{"compound": "RbIF6", "space_group": "R-3m", "method": "r2SCAN meta-GGA", "harmonic mean of the directional hole effective masses [m₀]": 3.639}
{"compound": "BaSrAu2P2", "space_group": "P-3m1", "system": "on the lattice of BaSrAg2P2", "method": "HSE06 hybrid DFT", "calculated VBM–CBM gap [eV]": 0.0}
{"compound": "Mo4Se3", "space_group": "R-3m", "system": "at the lattice parameters of Bi4Se3", "method": "PBEsol+DMFT", "long-time d-shell moment in the paramagnet (maximum over sites) [Bohr magnetons]": 2.917, "largest instantaneous d-shell magnetic moment [Bohr magnetons]": 3.168}
{"compound": "CaNi2Ga", "space_group": "P6_3/mmc", "method": "PET-OMat-S (machine-learned potential)", "cell volume per atom [Å³/atom]": 18}
{"compound": "GaAl4N2P3", "space_group": "I-4m2", "system": "under biaxial strain of -3.6% in the (001) plane, other dimensions fixed", "method": "r2SCAN meta-GGA", "elastic strain energy [meV/atom]": 39.61, "average in-plane stress (tensile positive) [GPa]": -11.96}
{"compound": "Mg3Mn2FePt6", "space_group": "Cmmm", "method": "MACE-MPA-0 (machine-learned potential)", "remark": "not the ground state", "E_form [eV/atom]": -0.6}
{"compound": "LiLa2AuO2Te2", "space_group": "P-4m2", "system": "under biaxial strain of +1.5% in the (001) plane, other dimensions fixed", "method": "MS-B86bl", "elastic strain energy [meV/atom]": 4.388, "average in-plane stress (tensile positive) [GPa]": 2.362}
{"compound": "Ga4PAs2Sb", "space_group": "Pmm2", "method": "PET-OMAD-S (machine-learned potential)", "G_VRH [GPa]": 35.66, "Young's modulus E in the Hill approximation [GPa]": 89.80, "ν (Hill average)": 0.259, "Vickers hardness (empirical model) [GPa]": 5.385, "longitudinal acoustic velocity (polycrystalline average) [km s⁻¹]": 4.600, "transverse sound velocity vt of the polycrystalline aggregate [km s⁻¹]": 2.623}
{"compound": "InAl2SbAs2", "space_group": "Cm", "method": "revTPSS", "harmonic mean of the directional hole effective masses [m₀]": 0.168}
{"compound": "Rb2K2Sr3CaSb4", "space_group": "Fmm2", "method": "DFT (PBEsol)", "remark": "doubtful", "⟨ε∞⟩": 6.255, "zero-frequency electronic refractive index (directional average)": 2.501}
{"compound": "Hf2CrMn2Fe", "space_group": "C2/m", "method": "rVV10", "remark": "doubtful", "magnetic moment per atom [μ_B/atom]": 0.5}
{"compound": "3R-MoS2", "space_group": "R3m", "method": "PET-MAD-S 1.6+D3(BJ) (machine-learned potential)", "lowest zone-center optical phonon frequency (negative if imaginary) [cm^-1]": 261.8}
{"compound": "ScGaY2N4", "space_group": "Cmmm", "method": "DFT (PBEsol)", "remark": "without LO-TO splitting", "highest optical phonon frequency at Γ [cm^-1]": 641}
{"compound": "In4N3As", "space_group": "Pm", "method": "r2SCAN meta-GGA", "cell volume per atom [Å³/atom]": 18}
{"compound": "InGaTe2S", "space_group": "Cm", "method": "EV93", "calculated VBM–CBM gap [eV]": 0.7}
{"compound": "Rb5LiSOTe", "space_group": "P4mm", "method": "HSE06 hybrid DFT", "calculated VBM–CBM gap [eV]": 2.4}